First-principles data

## YBiO4 (C2/c)
r2SCAN results
avg. NN distance at the Y site (8 neighbors): 2.377 Å